Computed values

Within PBEsol, Sc2Ni2In (P4/mbm) (elements: metals) is found to have a minimum anti-site pair energy of 1.50 eV.